First-principles data

- TiMoN$_2$ (P$\bar{3}$m1, trigonal): SevenNet-l3i5 (machine-learned potential) E$_f$ -0.97 eV per atom
- γ-Ir$_2$Zn$_{11}$: LAK (remark: doubtful: it includes the strain energy of another functional's geometry) E$_f$ -0.22 eV per atom
- MgZnSSe (R3m, rhombohedral): GGA-PBEsol E$_f$ -1.00 eV per atom
- Pt$_5$S$_2$Se$_8$ (C2/m, monoclinic), isolated sheet, 1 layer: PBE+D3(BJ) E$_f$ -0.24 eV per atom
- Cd2SSe (P4/mmm): PET-OMAD-S (machine-learned potential) E$_f$ -0.49 eV per atom
- HfZr$_2$N$_3$ (P$\bar{3}$m1, trigonal): DFT-LDA (remark: doubtful: it includes the strain energy of another functional's geometry) E$_f$ -2.20 eV per atom
- Ca$_2$SbCl (P3m1, trigonal): DFT-LDA (remark: doubtful: it includes the strain energy of another functional's geometry) E$_f$ -1.57 eV per atom
- WRuO$_4$ (P$\bar{4}$2$_1$m, tetragonal): RPBE (remark: doubtful: it includes the strain energy of another functional's geometry) E$_f$ -1.38 eV per atom
- Cd$_2$MgSe$_3$ (I$\bar{4}$m2, tetragonal): PET-OMat-S+D3(BJ) (machine-learned potential) E$_f$ -0.77 eV per atom
- RuCoNiAl (F-43m): GGA-PBEsol E$_f$ -0.15 eV per atom
- Ag2NiSn (P4/nmm): GGA-PBE (remark: doubtful: it includes the strain energy of another functional's geometry) E$_f$ 0.07 eV per atom
- ZrPtGe$_2$ (Pmn2$_1$, orthorhombic): MACE-MPA-0 (machine-learned potential) E$_f$ -0.55 eV per atom
- CuAg2TeS3I (Cm): PBE+D3 (remark: doubtful: it includes the strain energy of another functional's geometry) E$_f$ -0.16 eV per atom
- CsCNO (Pnma, orthorhombic): PBE+D4 (remark: doubtful: it includes the strain energy of another functional's geometry) E$_f$ -1.00 eV per atom
- Li$_3$PSeS$_3$ (Cm, monoclinic): PBE+D3(BJ) E$_f$ -0.97 eV per atom
- CuSnO$_2$ (P4mm, tetragonal): MACE-MPA-0 (machine-learned potential) (remark: doubtful: it includes the strain energy of another functional's geometry) E$_f$ -0.94 eV per atom